Simulation summary

[ωB97M-V//ωB97X-D3(BJ)] gas-phase dissociative ionization e⁻ + Si(OH)3(OEt) → Si(OH)3⁺ + OEt + 2 e⁻ (remark: not checked against measurements; a structure keeps a stray imaginary mode): thermodynamic energy threshold E_thr at 0 K = 11.90 eV
[r2SCAN+rVV10 on rescaled rev-vdW-DF2 geometries] one Ga atom filling a single Co vacancy 0.9 Å beneath the Co/Si-terminated (100) facet of CoSi, optimized geometry has Ga off its nominal site (remark: the same calculation in rev-vdW-DF2 missed its lab check on pure metals; the slab may have a lower magnetic state): ΔE_seg (this site minus the equivalent site at 4.3 Å depth) = -1.88 eV
[scalar-relativistic r2SCAN] neutral S atom interacting with a neutral Tl atom in vacuum, lowest state identified, atoms colliding head-on, vs. initial relative kinetic energy (remark: not checked against measurements): distance of closest approach r0 at E = 300 eV = 0.848 Å, distance of closest approach r0 at E = 1000 eV = 0.609 Å, distance of closest approach r0 at E = 3000 eV = 0.4257 Å
[ωB97X-D3(BJ)] gaseous WF5(OSiMe3)⁺, doublet, cation of: pentafluoro(trimethylsiloxo)tungsten: widest F–W–O angle = 176 degrees
[HSE06 (partly with r2SCAN force constants) + T-matrix and Boltzmann transport] 4H-SiC (P63mc, no. 186), substitutional niobium on the carbon site, 4H polytype, C k site, charge state +1, Nb relaxed off-site, free-carrier scattering neglected, defect concentration 1×10²⁰ cm⁻³ (remark: the same calculation in r2SCAN missed its lab check on dopants that give free carriers; the defect's scattering is probably a little low; from a small supercell, whose images affect the defect strongly): κ_lat perpendicular to c at room temperature = 144 W/mK, c-axis lattice thermal conductivity κL at room temperature = 133 W/mK
[ωB97M-V//ωB97X-D3(BJ)] gas-phase dissociation GaF3(OMe2) → GaF3 + Me2O (remark: not checked against measurements): 0 K bond dissociation energy = 1.29 eV
[RPBE//rev-vdW-DF2] the reaction CCHCHCHC* → CHCHCHC* + C* on Si-terminated C49-TiSi2(021) (axes a < c < b) (remark: not checked against measurements): energy change of the surface reaction, each species adsorbed on its own = 0.06 eV
[HSE06 on r2SCAN+rVV10 geometries] free-standing (110)-oriented anatase TiO2 film (I41/amd, 4 cation layers thick), without adsorbed species (remark: this method missed its lab check; the k-mesh can miss a band edge): depth of the bulk valence band maximum below the average of the two surface vacuum levels = 7.81 eV
[harmonic transition-state theory on r2SCAN+rVV10//rev-vdW-DF2] CH3CH(CH3)NC(CH3)NC(CH3)2O* → CH3CH(CH3)NC(CH3)N* + CH3C(CH3)O* on Cu(111) (remark: the same calculation in rev-vdW-DF2 missed its lab check on barriers): log10 of the forward rate constant in s⁻¹ at 200 °C = 5.2, log10 of the forward rate constant in s⁻¹ at 300 °C = 6.6, log10 of the forward rate constant in s⁻¹ at 400 °C = 7.7, log10 of the reverse reaction rate per site in s⁻¹ at unit coverages and 300 °C = 6.4
[r²SCAN] Sc-doped wurtzite GaN with Sc on 41.7% of cation sites, biaxially strained (+1%) (0001) film, single Ga28Sc20N48 SQS, coherent polarization reversal through the layered hexagonal phase: switched charge density along c divided by two (Ps) = 106.0 μC cm⁻²
[harmonic transition-state theory on optB88-vdW//rev-vdW-DF2] the reaction HCOOH* → HCO* + OH* on Mo(110) precovered with 10.7 O per nm², 1.12 nm² cell (remark: the same calculation in rev-vdW-DF2 missed its lab check on clean surfaces' barriers; the layer has a lower arrangement that the search missed; the barrier may be far too high, as the path may not begin at the reactant's lowest pose; counts from the reactant's rearranged layer; the top may be too high, as its layer is in a higher form than the reactant's; any barrier to entering the layer is left out): log10(reaction probability per collision from the gas) at 300 °C, site blocking by the layer ignored = -2.3
[PBE0-D3(BJ) on r2SCAN+rVV10 geometries] a-SiCN:H with 39 at.% H (modeled as Si36N22C28H54), reaction Si-C + HBr → Si-Br + H-C of one molecule with one Si-C bond, lowest located in a site search for this bond type (remark: barely checked against measurements; the glass is a bond-switching model; probably about 0.2 eV too low, to judge by coupled cluster on molecules; the molecule may have easier ways to react): relative TS energy ΔETS (w.r.t. the gas-phase reactant and guest-free glass) = -0.22 eV